formula; case; functional; remark; solute energy at the most stable free-surface site on either side of the fracture, relative to interstitial solution in bulk Nb (negative = segregates) [eV]
Nb (bcc) sigma-5 (310)[001] symmetric tilt boundary containing C; area per solute atom of 0.86 nm²; r2SCAN meta-GGA; "not checked against measurements; the two sides sheared, so it depends on the coverage"; -0.26